Computed values

Calculations on the Ca<sub>3</sub>N<sub>2</sub>(10-11) surface (space group P-3m1) (14.8 Å slab) with r2SCAN yield a CBM depth below vacuum of 1.30 eV.
With HSE06, we obtain for CuGaSnSiO<sub>6</sub> (space group R3) a theoretical band gap of 1.53 eV.
Calculations on Co substituting for Mn in Ca2MnSbO6 (space group P21/m) (1 in 4) with r2SCAN (remark: not the ground state; doubtful: the moment doesn't fit the electron count, so bands are partly filled on this k-mesh) yield a theoretical maximum gap around the Fermi energy of 0.204 eV and a theoretical energy of the lowest unoccupied state relative to the highest occupied state of 0.000 eV.
With rMS-RPBEl, we obtain for substitutional bismuth on the scandium site (Bi<sub>Sc</sub>) (next to 3 Ge, 10 Sc and 2 Te) in Sc<sub>10</sub>Ge<sub>3</sub>Te<sub>3</sub> (space group P-62m) (sublattice concentration 1/20) (remark: doubtful: it includes the strain energy of another functional's geometry) a substitution energy E<sub>sub</sub> of 1.72 eV.
Calculations on LaCo<sub>2</sub>Pt<sub>2</sub>Si (space group Cmmm) with LDA yield a net magnetic moment μ of 0.28 Bohr magnetons per atom.
Calculations on Zr₂Pt₂AlBi(110) surface (space group I4̄2d) (11.2 Å film) with HISS+SOC (remark: doubtful: the gap is so narrow that the bands may be crossed or inverted) yield a theoretical band gap of 0.11 eV.
With LDA, we obtain for substitutional tin on the tellurium site (Sn<sub>Te</sub>) in Ga<sub>2</sub>S<sub>2</sub>Te (space group I4<sub>1</sub>md) (sublattice concentration 1/6) (remark: doubtful: it includes the strain energy of another functional's geometry) a substitution energy E<sub>sub</sub> of 1.77 eV.
Calculations on substitutional antimony on the tin site (Sb<sub>Sn</sub>) in SrLaFeSnO<sub>6</sub> (space group Pc) (sublattice concentration 1/4) with r2SCAN (remark: not the ground state) yield an a-axis lattice constant of 5.645 Å, a unit cell dimension b of 5.690 Å, a lattice parameter c of 9.759 Å, an average distance from the impurity site to the 6 nearest atoms of 1.992 Å and a change in average atomic volume of 0.240 %.
Calculations on La substituting for Zr in Rb2Ag2ZrS2Se2 (space group C2) (1 in 4) with HSE06 yield a theoretical maximum gap around the Fermi energy of 2.599 eV and a theoretical energy of the lowest unoccupied state relative to the highest occupied state of 0.000 eV.
With mBEEF, we obtain for the Pt<sub>2</sub>Te(0001) surface (space group P6<sub>3</sub>/mmc) (13.0 Å slab) (remark: doubtful: it includes the strain energy of another functional's geometry) a surface energy of 1.90 J m⁻².
With r2SCAN+SOC, we obtain for TaVMoC<sub>2</sub> (space group R3m) a N(E) within ~0.2 eV of E<sub>F</sub> of 0.616 states/eV per atom.
With PBEsol, we obtain for a neutral aluminum vacancy defect (Vac<sub>Al</sub>) (next to 9 Al and 2 Mn) in MnCoAl<sub>12</sub> (space group Amm2) (28-atom supercell) a N(E) within ~0.4 eV of E<sub>F</sub> of 0.375 states/eV per atom.
Calculations on a (110) surface slab of Mg<sub>3</sub>PdZn (film thickness ~9 Å, plane indexed on the ordered lattice, In replacing the outermost Mg atoms) with r2SCAN yield a work function Φ of 4.14 eV.
With r2SCAN+D3(BJ)-ATM, we obtain for HfPd<sub>2</sub>Te<sub>6</sub> (space group P-3m1) a N(E) within ~0.4 eV of E<sub>F</sub> of 0.467 states/eV per atom.
Calculations on the YSc<sub>4</sub>AlN<sub>6</sub>(100) surface (space group C2/m) (14.2 Å slab) with HSE06 (remark: doubtful: it includes the strain energy of another functional's geometry) yield a surface energy of 2.88 J m⁻².
Calculations on MgSnO<sub>2</sub> (space group Ama2) with PBEsol yield a heat of formation of -1.82 eV/atom.
Calculations on Sr<sub>2</sub>Zr<sub>3</sub>O<sub>8</sub> (space group C2/m) with HSE06 yield a theoretical band gap of 5.56 eV.
Calculations on the (110) surface of Hf2FeCu (space group Fm-3m) (4.5 Å film) with PBEsol yield a work function Φ of 3.85 eV.
Calculations on RhPt2Al4 (space group R-3m) with PBEsol yield a heat of formation of -1.04 eV/atom.
Calculations on a neutral V vacancy (14-fold site) in V8W5 (space group R-3m) (52-atom cell) with r2SCAN yield a N(E) within ~0.4 eV of E<sub>F</sub> of 0.817 states/eV per atom.
With HISS, we obtain for the Mg<sub>3</sub>Y<sub>2</sub>Co<sub>2</sub>(100) surface (space group Cmmm) (5.6 Å slab) a N(E) within ~0.2 eV of E<sub>F</sub> of 0.595 states/eV per atom.
Calculations on substitutional tellurium on the selenium site (Te<sub>Se</sub>) (3-fold site) in LaZr<sub>4</sub>Se<sub>8</sub> (space group R-3m) (sublattice concentration 1/16) with vdW-DF-cx (remark: doubtful: it includes the strain energy of another functional's geometry) yield a substitution energy E<sub>sub</sub> of 0.79 eV.
With HSE12s, we obtain for LuMn<sub>2</sub>C<sub>2</sub> (space group Fddd) a N(E) within ~0.4 eV of E<sub>F</sub> of 0.202 states/eV per atom.
With r2SCAN, we obtain for a sheet of CdHgTe2 an a-axis lattice constant of 6.425 Å and an out-of-plane distance between the outermost atoms of 3.783 Å.
With r2SCAN, we obtain for the Sr<sub>2</sub>Fe<sub>2</sub>OSe<sub>2</sub>F<sub>2</sub>(100) surface (space group I4/mmm) (6.0 Å slab) a surface energy of 0.92 J m⁻².
With rev-vdW-DF2, we obtain for a neutral indium vacancy defect (Vac<sub>In</sub>) (site 1 of 5) in In<sub>5</sub>AlP<sub>5</sub>As (space group Pm) (24-atom supercell, referenced to the pure elements) (remark: doubtful: it includes the strain energy of another functional's geometry) an energy of formation of 2.73 eV.
With PBEsol, we obtain for substitutional bismuth on the selenium site (Bi<sub>Se</sub>) in Sr<sub>2</sub>Mn<sub>2</sub>OSe<sub>2</sub>F<sub>2</sub> (space group I4/mmm) (sublattice concentration 1/8) a substitution energy E<sub>sub</sub> of 2.45 eV.
Calculations on Ba<sub>2</sub>NiSbO<sub>6</sub> (space group Fm-3m) with SCAN yield a heat of formation of -2.16 eV/atom.
With PBEsol+D3, we obtain for the wurtzite CdO(11-20) surface (9.1 Å slab) a valence band maximum below the vacuum level of 5.93 eV.
Calculations on a neutral hafnium vacancy defect (Vac<sub>Hf</sub>) in HfZrTaSi<sub>6</sub> (space group P2) (36-atom supercell) with HSE06 yield a N(E) within ~0.4 eV of E<sub>F</sub> of 0.261 states/eV per atom.
With r2SCAN, we obtain for substitutional nickel on the rhodium site (Ni<sub>Rh</sub>) in Sc<sub>4</sub>RhCo<sub>2</sub>Zn (space group R-3m) (sublattice concentration 1/4) an a-axis lattice constant of 4.534 Å, a lattice parameter c of 22.33 Å, an average distance from the impurity site to the 8 nearest atoms of 2.748 Å and a change in average atomic volume of -0.427 %.
Calculations on ordered MoAs<sub>0.25</sub>P<sub>1.75</sub> (space group P1) with PBEsol yield a V/N of 14.7 Å³/atom.